Relaxed structures from a DFT study of interstitial Ru in Ge4Se3S (P-1)

They can include metastable forms and reference structures, such as a clean host or a free molecule. Learned potentials proposed many of the starting structures, and made any amorphous part.

A periodic cell (Ge72RuS18Se54, charge +2), relaxed in r2SCAN+rVV10:
145
Lattice="7.2487 8.5952 -10.8559 7.1351 8.7137 10.8612 10.3895 -8.62 10.8881" pbc="T T T"
S 5.532 6.389 -7.073
Ge 7.905 6.766 -6.723
Ge 10.293 9.79 -6.649
Ge 13.42 4.645 -4.073
Ge 10.02 7.597 -4.099
Ge 12.335 10.418 -4.058
Ge 7.556 4.624 -4.032
Se 9.015 10.799 -3.854
Se 10.076 5.03 -3.826
S 12.407 7.981 -3.766
Se 4.623 2.244 -1.603
Se 10.558 2.152 -1.598
Se 7.11 5.026 -1.573
Se 12.968 5.066 -1.591
Se 9.5 7.931 -1.611
Se 11.925 10.847 -1.577
Ge 8.203 1.478 -1.539
Ge 13.97 1.799 -1.409
Ge 2.132 1.883 -1.443
Ge 4.563 4.755 -1.363
Ge 6.973 7.593 -1.412
Ge 12.839 7.622 -1.398
Ge 11.791 13.398 -1.42
Ge 10.446 4.734 -1.328
Ge 9.408 10.469 -1.337
Ru 7.348 -0.001 0.174
Ge 11.88 1.082 1.237
Ge 16.711 6.842 1.329
Ge 17.778 1.055 1.35
Ge 14.364 3.902 1.426
Ge 10.87 6.822 1.37
Ge 13.283 9.695 1.429
Ge 15.672 12.583 1.375
Ge 8.496 3.881 1.477
Se 15.272 0.675 1.628
Ge 5.912 1.182 1.588
Se 11.818 3.595 1.634
Se 8.361 6.418 1.641
Se 14.224 6.458 1.623
Se 10.761 9.354 1.647
Se 16.646 9.353 1.644
Se 13.155 12.237 1.639
Se 9.328 0.575 1.688
Se 3.507 0.721 1.681
Se 5.931 3.632 1.693
Se 17.7 3.587 1.659
Se 15.62 15.123 1.656
S 4.151 -2.21 3.843
Se 12.264 0.704 3.767
S 14.775 3.541 3.799
S 2.999 3.616 3.829
S 8.928 3.559 3.843
S 7.857 9.322 3.792
S 13.731 9.322 3.809
Se 10.179 12.269 3.844
S 10.093 -2.27 3.888
Se 18.192 0.695 3.87
Se 17.208 6.421 3.874
Se 11.286 6.479 3.883
Se 16.077 12.235 3.887
Se 6.404 0.769 3.998
Ge 12.466 -1.835 4.137
Ge 14.787 1.118 4.117
Ge 11.332 3.909 4.144
Ge 7.92 6.907 4.127
Ge 13.797 6.901 4.091
Ge 10.239 9.715 4.131
Ge 16.113 9.696 4.11
Ge 12.709 12.676 4.126
Ge 6.504 -1.778 4.225
Ge 8.927 1.158 4.237
Ge 17.177 3.835 4.156
Ge 5.381 4 4.206
Ge 16.079 7.314 6.188
Ge 14.557 -1.019 6.741
Ge 13.515 4.725 6.689
Ge 18.277 10.498 6.712
Ge 12.06 -3.972 6.756
Ge 8.653 -1.001 6.777
Ge 16.881 1.718 6.755
Ge 10.966 1.809 6.78
Ge 19.371 4.737 6.751
Ge 7.579 4.78 6.753
Ge 9.911 7.584 6.798
Ge 12.329 10.581 6.814
S 15.924 4.947 6.934
Se 18.5 7.954 6.92
Se 8.699 -3.559 7.03
Se 14.588 -3.559 7.023
Se 7.625 2.225 7.045
Se 13.496 2.206 7.031
Se 6.641 7.989 7.017
S 16.952 -0.716 7.093
S 11.042 -0.614 7.082
S 21.758 5.121 7.085
S 9.977 5.161 7.072
Se 12.481 8.03 7.066
S 20.621 10.933 7.084
S 14.728 10.867 7.18
Se 15.737 7.7 8.981
Se 9.219 -6.429 9.242
Se 11.627 -3.528 9.248
Se 14.006 -0.67 9.241
Se 16.467 2.163 9.234
Se 7.076 5.119 9.244
Se 12.95 5.14 9.243
Se 18.832 5.085 9.233
Se 21.306 7.985 9.236
Se 8.124 -0.649 9.26
Se 10.556 2.282 9.261
Ge 13.207 7.572 9.348
Se 9.538 8.041 9.273
Ge 11.481 -0.982 9.444
Ge 16.312 4.745 9.353
Ge 10.371 4.831 9.437
Ge 9.114 -3.898 9.524
Ge 13.963 1.843 9.533
Ge 8.039 1.891 9.546
Ge 18.76 7.615 9.469
Ge 7.013 7.655 9.533
Ge 14.253 4.048 12.107
Ge 15.346 -1.736 12.214
Ge 20.184 3.97 12.228
Ge 12.981 -4.671 12.33
Ge 11.936 1.095 12.29
Ge 17.807 1.065 12.308
Ge 22.623 6.842 12.303
Ge 10.885 6.868 12.339
Ge 16.836 6.765 12.401
Se 12.839 -2.12 12.508
Se 15.268 0.793 12.509
Se 17.67 3.603 12.501
Se 11.765 3.656 12.484
Se 20.105 6.507 12.505
Se 14.289 6.658 12.551
Se 14.686 3.747 14.633
Se 15.778 -2.085 14.727
S 12.361 0.766 14.663
Ge 12.504 -1.663 15.012
Ge 14.734 1.193 14.994
Ge 17.23 4.024 15
Ge 11.372 4.063 14.996
Ge 14.492 -1.043 17.609
Ge 16.887 1.916 17.601
S 19.258 2.319 17.934

A periodic cell (Ge72RuS18Se54, charge +2), relaxed in r2SCAN+rVV10:
145
Lattice="7.2487 8.5952 -10.8559 7.1351 8.7137 10.8612 10.3895 -8.62 10.8881" pbc="T T T"
S 5.391 6.39 -7.182
Ge 7.766 6.793 -6.757
Ge 10.318 9.704 -6.756
Ge 7.547 4.68 -4.15
Ge 10.033 7.547 -4.16
Ge 12.337 10.403 -4.122
Se 10.091 4.988 -3.855
Se 9.002 10.695 -3.943
S 11.522 13.702 -3.916
S 12.409 7.975 -3.81
Se 4.705 2.178 -1.653
Se 9.516 7.886 -1.681
Se 10.578 2.156 -1.611
Se 7.101 5.123 -1.645
Se 12.993 5.077 -1.609
Se 11.899 10.854 -1.622
Ge 2.167 1.884 -1.452
Ge 8.016 1.979 -1.478
Ge 11.7 13.387 -1.512
Ge 13.872 1.889 -1.422
Ge 4.603 4.725 -1.373
Ge 6.987 7.641 -1.432
Ge 12.834 7.609 -1.429
Ge 9.403 10.438 -1.417
Ge 10.49 4.7 -1.341
Ge 17.79 1.03 1.331
Ge 6.009 1.074 1.335
Ge 10.854 6.814 1.333
Ge 11.923 0.999 1.371
Ge 8.47 3.952 1.416
Ge 16.731 6.809 1.364
Ge 13.303 9.658 1.433
Ge 15.664 12.574 1.384
Ge 14.387 3.884 1.457
Se 3.502 0.699 1.605
Se 9.372 0.702 1.639
Se 15.257 0.668 1.616
Se 11.849 3.53 1.625
Se 5.944 3.616 1.613
Se 17.72 3.572 1.624
Se 14.226 6.426 1.642
Se 8.338 6.49 1.607
Se 10.773 9.341 1.635
Se 13.165 12.204 1.616
Se 15.52 15.118 1.642
Se 16.64 9.348 1.668
S 7.815 9.409 3.687
S 4.082 -2.21 3.805
Se 18.162 0.709 3.836
S 14.823 3.514 3.825
S 3.053 3.559 3.808
S 8.929 3.569 3.791
Se 11.271 6.444 3.829
S 13.718 9.304 3.801
S 9.92 -2.186 3.854
Se 12.31 0.685 3.862
Se 6.401 0.762 3.851
Se 17.161 6.448 3.86
Se 10.213 12.215 3.907
Se 16.072 12.244 3.863
Ge 12.295 -1.852 4.145
Ge 14.855 1.074 4.122
Ge 5.454 3.948 4.106
Ge 11.326 3.891 4.106
Ge 17.214 3.887 4.102
Ge 13.789 6.878 4.124
Ge 7.88 6.991 4.084
Ge 10.206 9.666 4.11
Ge 16.098 9.683 4.142
Ge 12.721 12.69 4.096
Ge 6.426 -1.774 4.242
Ge 8.926 1.161 4.17
Ge 19.514 4.592 6.506
Ge 7.717 4.74 6.651
Ge 9.965 7.578 6.696
Ge 15.789 7.625 6.741
Ge 12.365 10.519 6.732
Ge 12.045 -3.952 6.779
Ge 6.185 -3.945 6.757
Ge 8.648 -0.998 6.771
Ge 14.498 -0.989 6.773
Ge 10.94 1.856 6.783
Ge 16.824 1.855 6.778
Ge 13.608 4.778 6.846
Ge 18.249 10.57 6.787
Se 8.716 -3.564 7.033
Se 14.579 -3.549 7.023
Se 7.632 2.183 6.973
Se 13.496 2.218 7.024
S 10.13 5.139 6.983
Se 6.558 7.972 7.048
Se 12.466 7.953 7.039
Se 18.312 7.953 7.04
S 14.732 10.978 7.023
S 11.025 -0.578 7.099
S 16.87 -0.55 7.103
S 16.048 5.207 7.11
S 20.618 10.929 7.076
Se 19.398 4.79 9.132
Se 9.169 -6.456 9.249
Se 8.118 -0.682 9.242
Se 7.367 5.014 9.195
Se 9.504 8.071 9.202
Se 15.338 8.198 9.211
Se 11.611 -3.515 9.262
Se 14.003 -0.664 9.251
Se 10.462 2.35 9.263
Se 16.347 2.395 9.305
Ge 18.83 7.279 9.322
Se 21.153 8.028 9.269
Ge 10.041 4.861 9.363
Ge 16.112 4.895 9.44
Se 13.531 5.078 9.402
Ge 9.107 -3.904 9.541
Ge 11.465 -0.977 9.462
Ge 7.982 1.85 9.497
Ge 13.848 1.87 9.521
Ge 7.074 7.544 9.542
Ge 12.938 7.614 9.547
Ru 17.87 5.763 10.924
Ge 15.356 -1.781 12.2
Ge 17.737 1.103 12.178
Ge 22.519 6.864 12.178
Ge 13.003 -4.701 12.305
Ge 11.915 1.076 12.312
Ge 20.23 3.871 12.327
Ge 14.288 3.967 12.322
Ge 10.796 6.872 12.283
Ge 16.518 6.963 12.437
Se 12.851 -2.162 12.472
Se 15.241 0.769 12.505
Se 11.793 3.622 12.507
Se 17.698 3.722 12.482
Se 19.883 6.399 12.486
Se 14.113 6.537 12.593
Se 15.764 -2.1 14.707
S 12.37 0.69 14.681
Se 14.686 3.642 14.793
Ge 12.44 -1.739 14.946
Ge 14.755 1.069 15.009
Ge 11.336 4.069 14.989
Ge 17.177 4.11 15.035
Ge 14.473 -1.083 17.57
Ge 16.861 1.912 17.643
S 19.237 2.329 17.943

A periodic cell (Ge32RuS8Se24, charge -2), relaxed in r2SCAN+rVV10 with forces of up to 0.12 eV/Å left:
65
Lattice="-11.7588 0.0165 -0.0215 3.5389 -2.9523 -10.8487 -3.7098 -11.5476 0.0072" pbc="T T T"
Ge -6.958 -7.615 -9.617
Ge -5.902 -13.43 -9.546
Ge -1.109 -7.66 -9.476
Ge -11.707 -13.412 -9.431
Ge -9.312 -10.577 -9.421
Ge -3.411 -10.534 -9.398
Ge 1.367 -4.787 -9.381
Ge -4.525 -4.749 -9.391
Se -5.924 -10.907 -9.268
Se -9.458 -8.022 -9.299
Se -7.029 -5.123 -9.206
Se -8.388 -13.77 -9.135
Se -2.464 -13.817 -9.119
Se -0.035 -10.911 -9.084
Se -3.589 -8.009 -9.117
Se -1.152 -5.147 -9.123
Se -6.546 -7.997 -7.062
S -3.034 -10.912 -7.018
S -8.81 -10.816 -7.003
S -9.918 -5.197 -7.008
S -4.085 -5.096 -6.989
Se -1.758 -2.177 -7.024
Se -0.627 -7.968 -6.947
Se -7.617 -2.194 -6.932
Ge -9.91 -7.581 -6.847
Ge -6.428 -10.505 -6.707
Ge -2.969 -13.291 -6.621
Ge -7.554 -4.796 -6.587
Ge -1.713 -4.693 -6.62
Ge -8.835 -13.257 -6.532
Ge -12.384 -10.473 -6.525
Ge -4.062 -7.509 -6.532
Ru -8.488 -8.82 -5.377
Ge -10.491 -9.615 -4.352
Ge -8.059 -6.694 -4.366
Ge -12.686 -12.637 -4.096
Ge -2.085 -6.928 -4.056
Ge -5.344 -4.028 -4.141
Ge 0.381 -3.906 -4.088
Ge -6.937 -12.413 -4.027
Ge -4.555 -9.644 -4.032
Se -10.185 -12.228 -3.832
Se -4.375 -12.198 -3.817
S -7.185 -9.893 -3.791
Se -5.438 -6.56 -3.846
Se -11.336 -6.415 -3.829
S -3.022 -3.659 -3.785
S -8.981 -3.493 -3.797
S -1.974 -9.307 -3.739
Se -10.649 -9.324 -1.76
Se -8.357 -6.489 -1.767
Se -5.981 -3.608 -1.659
Se -2.473 -6.486 -1.575
Se -11.88 -3.509 -1.636
Se -9.433 -0.631 -1.616
Ge -13.191 -9.619 -1.454
Se -4.794 -9.364 -1.485
Ge -8.495 -3.968 -1.46
Ge -2.663 -3.919 -1.47
Se -3.539 -0.776 -1.483
Ge -7.364 -9.735 -1.438
Ge -10.812 -6.844 -1.339
Ge -4.972 -6.842 -1.317
Ge -6.063 -1.084 -1.334
Ge -0.187 -0.985 -1.332

A periodic cell (Ge32RuS8Se24, charge -1, atomic moments summing to 0.7 μB), relaxed in r2SCAN+rVV10 with forces of up to 0.15 eV/Å left:
65
Lattice="-11.7588 0.0165 -0.0215 3.5389 -2.9523 -10.8487 -3.7098 -11.5476 0.0072" pbc="T T T"
Ge -11.764 -13.482 -9.624
Ge -5.89 -13.449 -9.564
Ge -4.591 -4.777 -9.612
Ge -9.325 -10.577 -9.536
Ge -6.915 -7.72 -9.471
Ge -1.041 -7.678 -9.541
Ge -3.413 -10.593 -9.445
Se -8.401 -13.805 -9.264
Se -0.08 -10.935 -9.251
Ge 1.234 -4.752 -9.341
Se -2.513 -13.822 -9.216
Se -5.934 -10.926 -9.227
Se -3.529 -8.063 -9.225
Se -9.415 -8.022 -9.198
Se -7.124 -5.202 -9.231
Se -1.2 -5.132 -9.198
S -4.113 -5.153 -7.161
S -8.848 -10.928 -7.117
S -2.965 -10.942 -7.055
Se -7.632 -2.223 -7.056
Se -6.492 -8.027 -6.981
Se -0.642 -8.023 -7.028
S -9.996 -5.115 -7.049
Se -1.769 -2.218 -7.036
Ge -12.32 -10.565 -6.762
Ge -8.82 -13.335 -6.732
Ge -2.95 -13.336 -6.676
Ge -6.467 -10.579 -6.73
Ge -9.914 -7.539 -6.678
Ge -3.986 -7.544 -6.725
Ge -1.772 -4.755 -6.694
Ge -7.616 -4.733 -6.682
Ge -6.768 -12.65 -4.161
Ge -11.258 -4.02 -4.158
Ge -4.357 -9.764 -4.079
Ge -10.272 -9.739 -4.111
Ge -2.03 -6.953 -4.09
Ge -7.946 -6.833 -4.097
Ge -5.324 -3.862 -4.078
Ge -8.993 -1.167 -4.134
Se -10.189 -12.317 -3.892
Se -11.245 -6.614 -3.909
Se -5.392 -6.426 -3.892
S -8.808 -3.587 -3.907
S -7.875 -9.262 -3.83
S -2.897 -3.49 -3.758
Se -4.324 -12.299 -3.686
S -1.984 -9.358 -3.736
Se -10.717 -9.438 -1.666
Se -11.211 -4.033 -1.661
Se -3.633 -0.519 -1.699
Se -4.933 -9.243 -1.64
Se -8.36 -6.371 -1.612
Se -2.48 -6.334 -1.618
Se -5.741 -3.566 -1.617
Se -9.527 -0.735 -1.642
Ge -7.47 -9.56 -1.47
Ge -8.544 -3.813 -1.48
Ge -13.207 -9.784 -1.399
Ge -4.982 -6.726 -1.398
Ge -2.714 -3.756 -1.362
Ge -6.084 -1.039 -1.39
Ge -10.892 -6.707 -1.346
Ge -0.438 -0.856 -1.047
Ru -12.667 -2.927 -0.043

A periodic cell (Ge32RuS8Se24), relaxed in r2SCAN+rVV10:
65
Lattice="-11.7588 0.0165 -0.0215 3.5389 -2.9523 -10.8487 -3.7098 -11.5476 0.0072" pbc="T T T"
Ge -6.912 -7.702 -9.585
Ge -1.108 -7.624 -9.611
Ge -11.776 -13.482 -9.522
Ge -5.846 -13.435 -9.489
Ge -3.582 -10.515 -9.469
Ge -9.339 -10.625 -9.432
Se -3.626 -7.933 -9.361
Ge -4.44 -4.799 -9.417
Ge 1.4 -4.792 -9.415
Se -8.333 -13.791 -9.258
Se -6.112 -10.9 -9.329
Se -9.429 -8.089 -9.307
Se -6.979 -5.178 -9.27
Se -0.189 -10.94 -9.225
Se -1.119 -5.126 -9.191
Se -2.456 -13.821 -9.076
S -8.939 -10.951 -7.098
S -3.497 -10.348 -7.081
Se -6.501 -8.037 -7.064
Se -0.62 -8.05 -7.061
S -9.851 -5.269 -7.101
S -4.096 -5.074 -7.079
Se -7.531 -2.314 -7.057
Ge -0.961 -10.469 -6.974
Se -1.658 -2.183 -6.979
Ge -8.761 -13.369 -6.79
Ge -6.462 -10.566 -6.812
Ge -9.785 -7.656 -6.815
Ge -3.95 -7.694 -6.797
Ge -7.461 -4.843 -6.785
Ge -1.761 -4.697 -6.696
Ge 0.993 -2.129 -6.456
Ru -2.32 -11.57 -5.388
Ge -3.033 -1.247 -4.404
Ge -10.293 -9.716 -4.184
Ge -7.926 -6.952 -4.217
Ge -2.04 -6.967 -4.229
Ge -5.409 -3.992 -4.216
Ge 0.448 -3.916 -4.212
Ge -4.485 -9.677 -4.073
Se -11.276 -6.481 -3.958
Ge -8.896 -1.14 -3.957
Se -10.173 -12.285 -3.853
Se -5.403 -6.527 -3.876
S -3.012 -3.636 -3.885
Se -4.246 -12.189 -3.82
S -7.921 -9.354 -3.843
S -2.08 -9.428 -3.806
S -8.916 -3.507 -3.839
Se -3.475 -0.715 -1.788
Se -10.831 -9.336 -1.703
Se -2.491 -6.475 -1.695
Se -8.388 -6.449 -1.72
Se -11.84 -3.573 -1.658
Se -5.931 -3.602 -1.698
Se -4.971 -9.335 -1.587
Ge -7.472 -9.757 -1.453
Ge -10.905 -6.794 -1.45
Ge -2.601 -3.925 -1.48
Se -9.403 -0.68 -1.543
Ge -13.328 -9.678 -1.436
Ge -5.005 -6.791 -1.373
Ge -8.461 -3.923 -1.447
Ge -5.942 -1.09 -1.345
Ge -0.134 -1.102 -1.254

A periodic cell (Ge32RuS8Se24, charge +2), relaxed in HSE06:
65
Lattice="-11.7588 0.0165 -0.0215 3.5389 -2.9523 -10.8487 -3.7098 -11.5476 0.0072" pbc="T T T"
Ge -11.848 -13.355 -9.672
Ge -6.018 -13.371 -9.568
Ge -3.519 -10.599 -9.524
Ge -0.992 -7.66 -9.528
Ge -6.971 -7.642 -9.484
Ge 1.347 -4.737 -9.483
Se -2.582 -13.758 -9.409
Ge -9.357 -10.481 -9.398
Ge -4.511 -4.716 -9.411
Se -6.999 -5.126 -9.298
Se -6.05 -10.863 -9.233
Se -0.126 -10.863 -9.227
Se -3.53 -8.05 -9.228
Se -1.139 -5.128 -9.223
Se -8.487 -13.747 -9.142
Se -9.465 -7.936 -9.133
S -3.065 -10.954 -7.133
S -4.058 -5.103 -7.055
S -9.865 -4.936 -7.088
Se -7.746 -2.262 -7.136
Se -1.794 -2.177 -7.066
Ge -3.082 -13.285 -7.022
S -8.938 -10.848 -7.024
Se -0.699 -7.996 -7.005
Se -6.557 -7.932 -7.003
Ge -0.651 -10.553 -6.754
Ge -7.466 -4.76 -6.812
Ge -6.536 -10.487 -6.72
Ge -4.071 -7.479 -6.652
Ge -1.674 -4.741 -6.746
Ge -8.928 -13.239 -6.596
Ge -9.969 -7.44 -6.607
Ru -9.694 -2.954 -5.651
Ge -10.275 -9.722 -4.169
Ge -3.143 -1.166 -4.16
Ge -4.449 -9.695 -4.129
Ge -7.931 -6.894 -4.088
Ge -2.091 -6.884 -4.117
Ge -5.466 -3.966 -4.086
Se -10.223 -12.305 -3.853
Se -4.39 -12.213 -3.877
Se -11.261 -6.462 -3.855
Se -5.399 -6.502 -3.863
Ge -10.951 -4.037 -3.929
Ge -8.843 -1.504 -3.944
S -7.911 -9.351 -3.819
S -2.043 -9.302 -3.831
S -3.031 -3.574 -3.822
S -8.559 -3.85 -3.597
Se -10.836 -9.349 -1.691
Se -4.955 -9.344 -1.653
Se -11.795 -3.545 -1.715
Se -9.489 -0.692 -1.745
Se -3.585 -0.703 -1.685
Se -2.473 -6.453 -1.628
Ge -13.35 -9.663 -1.531
Ge -7.483 -9.703 -1.453
Se -8.285 -6.625 -1.533
Ge -2.614 -3.911 -1.485
Se -5.77 -3.646 -1.536
Ge -4.983 -6.826 -1.353
Ge -0.234 -1.03 -1.427
Ge -10.818 -6.849 -1.284
Ge -6.026 -1.13 -1.286
Ge -8.145 -4.211 -0.77

A periodic cell (Ge32RuS8Se24, charge +1, net moment 1 μB), relaxed in HSE06 with forces of up to 0.14 eV/Å left:
65
Lattice="-11.7588 0.0165 -0.0215 3.5389 -2.9523 -10.8487 -3.7098 -11.5476 0.0072" pbc="T T T"
Ge -7.021 -7.597 -9.598
Ge -5.848 -13.46 -9.474
Ge -1.205 -7.603 -9.514
Ge -11.71 -13.452 -9.447
Ge -9.284 -10.54 -9.409
Ge -3.364 -10.498 -9.371
Ge 1.286 -4.768 -9.445
Se -5.864 -10.921 -9.277
Se -9.507 -8 -9.346
Ge -4.55 -4.738 -9.347
Se -7.077 -5.102 -9.165
Se -1.239 -5.096 -9.17
Se -2.472 -13.796 -9.144
Se -8.363 -13.741 -9.117
Se -0.016 -10.931 -9.142
Se -3.663 -7.983 -9.068
Se -6.612 -8.064 -7.054
S -10.012 -5.194 -7.074
S -2.93 -10.909 -7.007
S -8.728 -10.766 -7.015
Se -0.674 -7.968 -7.007
Ge -10.01 -7.538 -6.956
S -4.136 -5.064 -6.971
Se -1.74 -2.173 -6.984
Se -7.634 -2.227 -6.938
Ge -6.316 -10.574 -6.801
Ge -12.324 -10.514 -6.699
Ge -7.635 -4.772 -6.681
Ge -1.736 -4.707 -6.657
Ge -8.821 -13.266 -6.587
Ge -2.93 -13.311 -6.647
Ge -4.115 -7.454 -6.496
Ru -8.526 -8.7 -5.515
Ge -7.97 -6.706 -4.282
Ge -12.801 -12.61 -4.073
Ge -6.869 -12.609 -4.055
Ge -2.077 -6.909 -4.068
Ge -5.37 -3.968 -4.144
Ge 0.326 -3.884 -4.057
Ge -4.353 -9.718 -4.042
Ge -9.844 -9.827 -3.88
Se -5.467 -6.507 -3.879
Se -10.212 -12.23 -3.802
Se -4.327 -12.244 -3.793
S -7.392 -9.931 -3.779
S -1.915 -9.325 -3.758
Se -11.37 -6.394 -3.826
S -3.037 -3.645 -3.769
S -9.032 -3.465 -3.788
Se -8.381 -6.435 -1.81
Se -6.014 -3.584 -1.665
Se -10.655 -9.336 -1.648
Se -2.515 -6.484 -1.6
Se -11.917 -3.531 -1.602
Se -9.454 -0.638 -1.585
Ge -13.26 -9.651 -1.451
Se -4.736 -9.377 -1.537
Ge -8.53 -3.898 -1.465
Se -3.499 -0.786 -1.509
Ge -7.257 -9.765 -1.382
Ge -10.84 -6.784 -1.386
Ge -2.695 -3.928 -1.428
Ge -4.987 -6.855 -1.327
Ge -6.017 -1.084 -1.255
Ge -0.215 -1.021 -1.291

A periodic cell (Ge32RuS8Se24), relaxed in HSE06 with forces of up to 0.13 eV/Å left:
65
Lattice="-11.7588 0.0165 -0.0215 3.5389 -2.9523 -10.8487 -3.7098 -11.5476 0.0072" pbc="T T T"
Ge -7.006 -7.606 -9.594
Ge -5.844 -13.463 -9.476
Ge -1.199 -7.612 -9.513
Ge -11.706 -13.439 -9.427
Ge -9.282 -10.559 -9.432
Ge -3.385 -10.496 -9.394
Ge -4.542 -4.776 -9.376
Ge 1.321 -4.79 -9.413
Se -5.883 -10.923 -9.259
Se -9.492 -8.013 -9.325
Se -8.357 -13.777 -9.156
Se -0.023 -10.916 -9.153
Se -7.062 -5.116 -9.231
Se -1.212 -5.101 -9.164
Se -2.461 -13.814 -9.131
Se -3.661 -7.99 -9.066
S -9.965 -5.205 -7.052
S -2.931 -10.912 -7.021
S -8.768 -10.822 -7.049
Se -6.615 -8.056 -7.028
Se -0.666 -7.972 -7.009
S -4.128 -5.08 -6.981
Se -1.739 -2.181 -6.987
Ge -9.993 -7.56 -6.922
Se -7.627 -2.197 -6.935
Ge -6.371 -10.569 -6.779
Ge -12.324 -10.523 -6.704
Ge -7.577 -4.782 -6.663
Ge -1.735 -4.717 -6.655
Ge -8.814 -13.281 -6.633
Ge -2.929 -13.305 -6.643
Ge -4.116 -7.464 -6.467
Ru -8.514 -8.711 -5.47
Ge -8.134 -6.597 -4.407
Ge -5.359 -4.032 -4.151
Ge -12.813 -12.591 -4.056
Ge -6.884 -12.579 -4.054
Ge -2.082 -6.893 -4.057
Ge 0.332 -3.869 -4.062
Ge -4.382 -9.705 -4.028
Ge -9.847 -9.808 -3.862
Se -5.474 -6.541 -3.885
Se -10.215 -12.216 -3.786
Se -4.337 -12.233 -3.786
S -7.345 -9.927 -3.782
Se -11.362 -6.378 -3.816
S -3.028 -3.645 -3.773
S -9.041 -3.426 -3.777
S -1.921 -9.306 -3.748
Se -8.385 -6.437 -1.793
Se -6.015 -3.594 -1.673
Se -10.654 -9.33 -1.633
Se -2.503 -6.477 -1.595
Se -11.916 -3.53 -1.608
Se -9.46 -0.608 -1.579
Se -4.731 -9.369 -1.526
Ge -8.534 -3.926 -1.454
Se -3.5 -0.783 -1.507
Ge -7.261 -9.756 -1.4
Ge -13.269 -9.626 -1.445
Ge -10.816 -6.77 -1.362
Ge -4.989 -6.833 -1.376
Ge -2.696 -3.925 -1.439
Ge -6.017 -1.099 -1.255
Ge -0.215 -1.02 -1.28

A periodic cell (Ge32RuS8Se24, charge -1, net moment 1 μB), relaxed in HSE06 with forces of up to 0.17 eV/Å left:
65
Lattice="-11.7588 0.0165 -0.0215 3.5389 -2.9523 -10.8487 -3.7098 -11.5476 0.0072" pbc="T T T"
Ge -5.891 -13.366 -9.579
Ge -11.743 -13.427 -9.487
Ge -6.922 -7.739 -9.491
Ge -1.084 -7.651 -9.49
Ge -9.423 -10.602 -9.4
Ge -3.524 -10.479 -9.353
Ge -4.463 -4.78 -9.396
Ge 1.361 -4.786 -9.377
Se -6.07 -10.86 -9.272
Se -3.61 -7.913 -9.325
Se -8.371 -13.76 -9.245
Se -9.452 -8.068 -9.239
Se -6.998 -5.195 -9.239
Se -1.145 -5.127 -9.164
Se -2.466 -13.8 -9.066
Se -0.154 -10.949 -8.994
S -8.838 -11.024 -7.069
S -9.917 -5.172 -7.065
S -4.109 -5.036 -7.072
S -3.644 -10.303 -6.973
Se -0.672 -8.081 -6.976
Se -6.451 -8.044 -6.991
Se -7.539 -2.334 -7.04
Se -1.697 -2.177 -7.028
Ge -3.913 -7.733 -6.773
Ge -9.927 -7.569 -6.766
Ge -7.502 -4.85 -6.763
Ge -5.041 -1.91 -6.761
Ge -6.102 -10.573 -6.714
Ge -1.784 -4.714 -6.706
Ge 0.795 -1.923 -6.616
Ge -12.212 -10.665 -6.526
Ru -2.397 -11.478 -5.387
Ge -10.067 -10.13 -5.181
Ge -1.993 -7.012 -4.261
Ge -7.794 -7.078 -4.169
Ge -5.414 -3.967 -4.161
Ge 0.416 -3.962 -4.172
Ge -3.107 -1.139 -4.187
Se -10.246 -12.409 -4.007
Ge -8.987 -1.172 -3.983
Ge -4.58 -9.584 -3.932
Se -11.249 -6.458 -3.9
S -2.11 -9.462 -3.808
S -7.558 -9.38 -3.784
Se -5.308 -6.48 -3.802
S -3.041 -3.552 -3.815
S -8.978 -3.524 -3.817
Se -4.326 -12.121 -3.748
Se -10.764 -9.355 -1.827
Se -8.33 -6.487 -1.682
Se -2.428 -6.476 -1.697
Se -11.848 -3.544 -1.692
Se -5.97 -3.535 -1.679
Se -3.559 -0.665 -1.683
Se -9.395 -0.688 -1.569
Ge -7.441 -9.638 -1.468
Ge -2.591 -3.95 -1.458
Ge -6.052 -0.986 -1.451
Ge -13.174 -9.664 -1.441
Se -4.884 -9.275 -1.429
Ge -10.847 -6.916 -1.381
Ge -8.474 -3.967 -1.434
Ge -4.926 -6.745 -1.304
Ge -0.127 -1.064 -1.254

A periodic cell (Ge32RuS8Se24, charge -2), relaxed in HSE06 with forces of up to 0.14 eV/Å left:
65
Lattice="-11.7588 0.0165 -0.0215 3.5389 -2.9523 -10.8487 -3.7098 -11.5476 0.0072" pbc="T T T"
Ge -11.764 -13.444 -9.498
Ge -5.881 -13.4 -9.528
Ge -6.927 -7.744 -9.505
Ge -1.086 -7.629 -9.489
Ge -9.424 -10.627 -9.439
Ge -3.521 -10.495 -9.359
Ge -4.468 -4.79 -9.388
Ge 1.363 -4.757 -9.386
Se -8.378 -13.775 -9.256
Se -6.067 -10.878 -9.287
Se -9.452 -8.1 -9.253
Se -3.609 -7.92 -9.326
Se -7.004 -5.202 -9.234
Se -1.148 -5.111 -9.152
Se -2.46 -13.798 -9.073
Se -0.145 -10.956 -9.011
S -8.837 -11.047 -7.102
S -9.905 -5.212 -7.073
S -4.124 -5.042 -7.069
S -3.653 -10.326 -6.988
Se -6.454 -8.06 -7.004
Se -0.671 -8.074 -6.99
Se -7.548 -2.353 -7.039
Se -1.71 -2.141 -7.018
Ge -3.909 -7.778 -6.774
Ge -9.92 -7.589 -6.792
Ge -7.504 -4.867 -6.756
Ge -5.029 -1.935 -6.779
Ge -6.107 -10.599 -6.737
Ge -1.803 -4.648 -6.699
Ge -12.226 -10.662 -6.544
Ge 0.934 -2.043 -6.467
Ru -2.405 -11.475 -5.42
Ge -10.062 -10.15 -5.219
Ge -6.82 -12.665 -4.192
Ge -7.786 -7.088 -4.171
Ge -1.997 -6.988 -4.209
Ge -5.413 -3.956 -4.159
Ge 0.358 -3.946 -4.179
Se -10.25 -12.417 -4.014
Ge -9 -1.152 -4.008
Ge -4.533 -9.572 -3.942
Se -11.261 -6.473 -3.896
Se -4.319 -12.112 -3.767
S -7.532 -9.379 -3.773
S -2.073 -9.407 -3.766
Se -5.306 -6.47 -3.793
S -9.025 -3.516 -3.838
S -3.045 -3.529 -3.806
Se -10.756 -9.368 -1.827
Se -8.338 -6.473 -1.695
Se -2.432 -6.435 -1.654
Se -5.999 -3.525 -1.683
Se -3.551 -0.657 -1.682
Se -11.867 -3.52 -1.628
Se -9.403 -0.675 -1.578
Ge -7.412 -9.633 -1.454
Ge -8.509 -3.949 -1.463
Ge -6.055 -0.966 -1.462
Ge -13.168 -9.645 -1.418
Se -4.857 -9.266 -1.436
Ge -10.846 -6.93 -1.394
Ge -2.607 -3.906 -1.429
Ge -4.926 -6.734 -1.294
Ge -0.135 -1.043 -1.253
